MS1 gives MgBeZn2Te4 [P3m1] a mh* (harmonic average over directions) of 0.338 m_0.
TASK predicts that MgPb2SSe2 [P3m1] has a mh* (harmonic average over directions) of 0.252 m_0.
DFT-PBEsol gives Na2InBiCl6 [R3] a mh* (harmonic average over directions) of 1.159 m_0, a shear modulus (VRH average) of 5.69 GPa, a Young's modulus (Voigt–Reuss–Hill average) of 15.47 GPa, a stiffness matrix element C11 of 26.16 GPa and a stiffness matrix element C12 of 16.71 GPa.
r2SCAN+D4+SOC predicts that AgCu2PSe4 [I-42m] has a mh* (harmonic average over directions) of 0.191 m_0.
DFT-PBEsol predicts that Ba2AsI [R3m] has a mh* (harmonic average over directions) of 1.570 m_0.
WC gives YScIn2N4 [P2/m] (remark: doubtful) a mh* (harmonic average over directions) of 0.419 m_0.
DFT (LDA) gives YHOSe [P21/m] (remark: doubtful) a mh* (harmonic average over directions) of 0.793 m_0.
WC predicts that ZnTiN2 [I-42d] has a mh* (harmonic average over directions) of 0.946 m_0.